Computed values

r2SCAN+rVV10 run on AlN(10-10) with NH2 and H coadsorbed on all surface Al and N sites, respectively (one per site), reaction N-H* + Ti(NMe2)4 → N-Ti(NMe2)3* + HNMe2 (first ligand exchange), A_cell = 0.93 nm² (remark: other bonds change too) finished: zero-point correction to the activation barrier (from the adsorbed state) = 0.00 eV, zero-point correction to the transition-state energy (relative to the separated reactants) = 0.01 eV, zero-point correction to the reaction energy (from the separated reactants to the separated products) = 0.07 eV
DFT-LDA run on cubic rocksalt (B1) GaN with beryllium and hafnium substituting 25% and 25% of the cations, respectively, cell and ions relaxed to zero stress, single Ga24Be12Hf12N48 SQS cell (remark: not checked against measurements) finished: lattice constant a = 4.291 Å
harmonic transition-state theory on r2SCAN+rVV10//rev-vdW-DF2 run on reaction Ru(C2H5)Cp(CO)2* + H* → RuCp(CO)2* + C2H6* on Ru(10-15) (remark: the same calculation in rev-vdW-DF2 missed its lab check on barriers; an adsorbate's ring lies on the surface, and has nearly left its metal; a much lower path may exist) finished: log10 of the backward rate constant in s⁻¹ (300 °C, per site at unit coverages) = -21.8
optB88-vdW//rev-vdW-DF2 run on the reaction TiI4(g) + 4/3 (CH3)2NNH2(g) → TiN(s) + 4/3 CH3NCH2(g) + 1/6 N2(g) + 4 HI(g) (remark: this method missed its lab check, putting depositions too far uphill) finished: electronic reaction energy = 1.47 eV, reaction free energy with each gas at 1 bar (200 °C) = -1.22 eV, reaction free energy with each gas at 1 bar (300 °C) = -1.65 eV, reaction free energy with each gas at 1 bar (400 °C) = -2.08 eV
r2SCAN+rVV10 run on single Co adatom on Zn-substituted Al(111) (Zn in 1/4 of the top layer) (remark: a lower site may have been missed; the adatom is metastable, as it's lower once it enters or rearranges the surface; functionals disagree on its spin; the added element's arrangement is assumed) finished: distance to the nearest Zn atom (at its lowest site) = 2.33 Å, height above the clean surface's outermost atom (at its lowest site) = 1.40 Å, magnitude of its Hirshfeld spin moment (at its lowest site) = 1.89 μB
HSE06 ΔSCF on r2SCAN+rVV10 geometries run on bare, unpassivated (101) surface of the anatase polymorph of TiO2, Cl atom (bonded to Mo; one of 2 alike) of intact adsorbed MoOCl4, adsorbate coverage of 0.86 per nm² (remark: not checked against measurements; partly dissociated, with a bond stretched by over 18%; at best metastable, as a reacted form is lower; less sure, as electrons probably drifted into a level that the hole pulls down) finished: core-level Cl 2p3/2 binding-energy shift (relative to Cl bonded to Mo in gaseous MoOCl4) = -1.73 eV
rev-vdW-DF2 run on SiCl4 adsorbed on the Si-terminated (10-12) face of NbSi2 after preadsorption of 3.9 CH3O species per nm², slab cell with a surface area of 1.53 nm² finished: Cl-Si bond length within the adsorbate = 2.04 Å
r2SCAN meta-GGA run on amorphous In-Zn oxide (In:Zn = 1:5), O atom (bonded to 4 Zn; 3.56 Å from the defect) at interstitial H (charge -1; as a hydroxyl; nearest metals Zn at 2.3 Å, Zn at 2.5 Å, Zn at 2.5 Å, Zn at 2.5 Å and In at 2.8 Å) (remark: not checked against measurements; a learned potential made the glass; it may ionize in a larger cell; metals trap two of the electrons, and in HSE06 such forms are almost never as stable as charge +1; includes a lasting rearrangement of the glass; without the cell's charged background, about 0.2 eV higher per unit of positive charge; with the core hole its sign may differ) finished: initial-state O 1s binding-energy shift (relative to its element's mean in the defect-free film) = 0.28 eV, initial-state O 1s binding-energy shift (relative to the same atom without the defect) = 0.01 eV
r2SCAN-D4//ωB97X-D3(BJ) run on the gas-phase insertion SiCl4 + SiHCl → SiHCl2SiCl3 finished: reaction enthalpy at 298 K = -208.4 kJ/mol
HSE06 hybrid DFT run on trigonal LiNbO3, point defect In_Li (remark: the host's gap is unsure) finished: transition level below conduction band (+2/+1) = 0.60 eV
r2SCAN meta-GGA run on β-Si3N4 [P63/m], Hf on Si's site next to a vacancy of N, on the N site with 3 Si neighbours at a mean 1.73 Å, net spin 0 μB at charge +3 and 1 μB at charge +2, in a metastable form at charge +2 (remark: one charge is never the lowest (negative U); one vibration describes it poorly; one charge would lose its carrier to a band; from an extrapolated curve; such values missed their lab check) finished: Huang Rhys factor (charge +3, from the geometry of charge +2) = 44
PBEsol on r2SCAN geometries run on cubic Ni3Si [Pm-3m, cubic], point defect Fe_Si, chemical potentials bounded by the elemental phases or spontaneous vacancy formation, competing compounds not considered (remark: not checked against measurements) finished: solution energy (Ni-rich, Fe from bulk Fe) = 0.12 eV, solution energy (Si-rich, Fe from bulk Fe) = 2.24 eV